DFT results

Crystal; Symmetry; Case; Method; Result
(10-10)-oriented hexagonal Au3Cu2Zn3 surface; P-62m, no. 189; 6.0 Å film; DFT-LDA; workfunction 4.60 eV
(110)-oriented tetragonal Y2ScAg surface; P4/mmm, no. 123; 9.9 Å film; HSE; DOS within ~0.2 eV of E_F 0.889 states/eV per atom